First-principles data

bond scission of adsorbed SiOH that gives OH* and Si* on molybdenum (110) by rev-vdW-DF2 -> O-Si distance in the transition state (breaking bond) 2.38 Å, magnitude of the transition state's imaginary frequency (rigid slab) 139 cm-1, net Bader charge on the adsorbate in the transition state -0.62 e, zero-point correction to the forward barrier -0.02 eV